{"compound": "Ga2CO", "space_group": "P3m1", "system": "N substituting for C, 1 in 9", "method": "PET-MAD-S 1.6 (machine-learned potential)", "substitutional energy [eV]": -2.26}
{"compound": "In₄Te₂SeS", "space_group": "Cm", "system": "atomically thin sheet, layer number N = 1", "method": "HSE06@PBE", "calculated bandgap energy [eV]": 1.62}
{"compound": "(100) ordered InAs₀.₅Sb₀.₅ surface", "space_group": "Pmn2₁", "system": "slab thickness = 9.1 Å", "method": "PBE+D3(BJ)", "remark": "doubtful: it includes the strain energy of another functional's geometry", "γ_surf [J m⁻²]": 0.54}
{"compound": "SnTi₂ZrTe₈", "space_group": "P2/m", "system": "atomically thin sheet, layer number N = 1", "method": "DFT-LDA", "electron work function [eV]": 5.21}
{"compound": "Al₂Ga₃InN₆", "space_group": "P3m1", "system": "neutral N vacancy defect (site 4 of 6), 36-site supercell, all Δμ = 0 relative to the elemental phases", "method": "GGA-PBE", "ΔE_f [eV]": 3.77}
{"compound": "AlBPN", "space_group": "I2₁2₁2₁", "method": "r2SCAN+D3(BJ)", "ΔH_f [eV atom⁻¹]": -0.56}
{"compound": "Fe2SbAsS2", "space_group": "P-1", "system": "(010) surface, 10.8 Å film", "method": "SCAN", "remark": "doubtful", "electron work function [eV]": 4.75}
{"compound": "Ta₂LiNaO₄", "space_group": "P-3m1", "system": "neutral Na on the Ta site, biaxially strained by -0.8% in the (0001) plane, cell of 32 atoms", "method": "GGA-PBEsol", "remark": "doubtful", "total spin magnetic moment of the cell [μ_B]": 0.301, "maximum spin magnetic moment on a single atom [μ_B]": 0.055}